DFT results

tetragonal ordered Sr0.5Ca0.5HfN2 (P4mm, #99), -0.8% isotropic strain within the (001) plane by r2SCAN+D3(BJ) (remark: without LO-TO splitting) -> highest Γ-point phonon frequency 757 cm-1
cubic Mn2CoSn (F-43m, #216), -2% isotropic strain within the (111) plane by MACE-MPA-0 (machine-learned potential) (remark: without LO-TO splitting) -> highest Γ-point phonon frequency 229 cm-1
rhombohedral ordered In0.25Ga0.75As0.5Sb0.5 (R3m, #160) by r²SCAN (remark: without LO-TO splitting) -> highest Γ-point phonon frequency 254 cm-1
trigonal YScCu2Ga2 (P-3m1, #164), at 3 GPa by GGA-PBEsol (remark: without LO-TO splitting) -> highest Γ-point phonon frequency 254 cm-1
rhombohedral Pb4SnSe2Te3 (R3m, #160), -3% isotropic strain within the (0001) plane by r²SCAN (remark: without LO-TO splitting) -> highest Γ-point phonon frequency 147 cm-1
monoclinic Al4GaNPAs3 (Cm, #8) by r²SCAN (remark: without LO-TO splitting) -> highest Γ-point phonon frequency 692 cm-1
orthorhombic ordered Ge0.4Si0.6 (Imma, #74) by PET-OMAD-S (machine-learned potential) (remark: without LO-TO splitting) -> highest Γ-point phonon frequency 477 cm-1
orthorhombic CuSn4 (Ccce, #68) by MACE-MPA-0 (machine-learned potential) (remark: without LO-TO splitting) -> highest Γ-point phonon frequency 136 cm-1
cubic ordered Lu3Al0.5Ga0.5N (Fm-3m, #225) by PET-OMat-S (machine-learned potential) (remark: without LO-TO splitting) -> highest Γ-point phonon frequency 446 cm-1
cubic W3Ru (Pm-3n, #223) by PET-OMAD-S (machine-learned potential) (remark: without LO-TO splitting) -> highest Γ-point phonon frequency 239 cm-1
Ag2CdHfSe2Te2 (Fmm2) by MACE-MPA-0 (machine-learned potential) (remark: without LO-TO splitting) -> highest Γ-point phonon frequency 203 cm-1
monoclinic CsBr2 (C2/m, #12), lattice parameters set to FrBr2 values by PET-MAD-S 1.6 (machine-learned potential) (remark: without LO-TO splitting) -> highest Γ-point phonon frequency 227 cm-1
HfZrZnIn (I4/mmm), at 5 GPa by PET-MAD-S 1.6 (machine-learned potential) (remark: without LO-TO splitting) -> highest Γ-point phonon frequency 221 cm-1
tetragonal Cs2YbCl4 (I4/mmm, #139), +1.5% biaxial (001) strain at constant perpendicular cell length by SevenNet-0+D3(BJ) (machine-learned potential) (remark: without LO-TO splitting) -> highest Γ-point phonon frequency 219 cm-1
cubic TiPtSi (F-43m, #216), at 2 GPa by r²SCAN (remark: without LO-TO splitting) -> highest Γ-point phonon frequency 301 cm-1
PdSb2 (Pnnm) by r²SCAN (remark: without LO-TO splitting) -> highest Γ-point phonon frequency 201 cm-1